Calculated properties

| Compound | Space group | System | Theory | Ionisation energy calculated with HSE06 [eV] | EA (HSE06, most stable surface) [eV] |
|---|---|---|---|---|---|
| ordered W0.25Mo0.75Se2 | No. 187 | (0001) face | HSE06, as a correction to r2SCAN+rVV10 | 5.31 | 3.97 |